Calculated properties

Calculations on Fe2PdBr6Cl2 [P-3] with r2SCAN+U+rVV10 yield an in-plane (ab) electron effective mass of 2.4 m0 and an electron effective mass along c of 2.5 m0.
Calculations on La4Mg3Sn [R-3m] with r2SCAN (remark: metallic, and in good metals electrons carry most of the heat) yield a Pugh's ratio B/G of 1.91, a speed of sound (longitudinal) of 3.62 km s⁻¹, a speed of sound (transverse waves) of 2.01 km s⁻¹, a mean acoustic wave velocity of 2.24 km s⁻¹, a Debye temperature (Θ_D) of 211 K and a theoretical minimum κ_L of 0.43 W/mK.